Compound	Symmetry	Case	Functional	Average distance d_avg from Zn to the 4 nearest atoms [Å]	Average distance d_avg from Hg to the 4 nearest atoms [Å]
MgCdZnHgSe4	Pm	2 + 2 superlattice	HSE	2.504	2.657